{"formula": "CaPd₇", "sg": "#225", "case": "neutral V_{Pd} defect (next to 2 Ca and 10 Pd), 32-atom cell", "xc": "DFT (r2SCAN)", "density of states N(E) averaged over approximately E_F ± 0.4 eV [states/eV per atom]": 1.091}